monoclinic Rb2Mg2O3 (P21/c, #14); r2SCAN; effective mass of holes at an angle of 8° to [101]: 5.5 mₑ; effective mass of holes at an angle of 15° to [10−1]: 16 mₑ; effective mass of holes in the b direction: 17 mₑ
Sr2Pb2DyCu3O8 (P4/mmm); r2SCAN; valence-band hole effective mass within the ab plane: 0.38 mₑ
rhombohedral Sr2HgOsO6 (R3, #146); r2SCAN; valence-band hole effective mass within the ab plane: 12 mₑ; hole effective mass along the c axis: 16 mₑ
monoclinic Ba2SrCa3Te6 (C2/m, #12); r²SCAN+rVV10; effective mass of holes at an angle of 26° to [10−1]: 0.51 mₑ; effective mass of holes in the b direction: 0.68 mₑ; effective mass of holes at an angle of 16° to [101]: 0.69 mₑ
tetragonal LiIn2AsSe2 (I-4m2, #119); r²SCAN+rVV10; valence-band hole effective mass within the ab plane: 0.54 mₑ; hole effective mass along the c axis: 0.97 mₑ
monoclinic AcPuN2Br (P21/m, #11); r2SCAN; effective mass of holes in the b direction: 2.6 mₑ; hole effective mass along the c axis: 6.2 mₑ
orthorhombic AgScSnSeS2 (Cmcm, #63); r2SCAN; effective mass of holes in the b direction: 0.51 mₑ; hole effective mass along [100]: 1.3 mₑ; hole effective mass along the c axis: 2.4 mₑ
trigonal Cs6Po2O (P-3m1, #164); r²SCAN+rVV10; valence-band hole effective mass within the ab plane: 7.5 mₑ; hole effective mass along the c axis: 7.3 mₑ
monoclinic Tl2MnUCl8 (P2/m, #10); r²SCAN+U+rVV10; effective mass of holes in the [10−1] direction: 6.9 mₑ; effective mass of holes in the b direction: 14 mₑ; effective mass of holes at an angle of 10° to [101]: 29 mₑ
orthorhombic BaSr2RhO5 (Immm, #71); r2SCAN; hole effective mass along [100]: 3.0 mₑ; effective mass of holes in the b direction: 3.8 mₑ
monoclinic Li2Cu2ThSe4 (C2/m, #12); r2SCAN; effective mass of holes in the b direction: 0.40 mₑ; mh at 18° to the (001) plane normal: 4.8 mₑ; hole effective mass mh* at 18° from [100]: 30 mₑ
monoclinic LuCOB (Cm, #8); r2SCAN; effective mass of holes in the b direction: 4.2 mₑ; effective mass of holes at an angle of 14° to [101]: 4.4 mₑ; hole effective mass at 28 degrees from the crystallographic c direction: 34 mₑ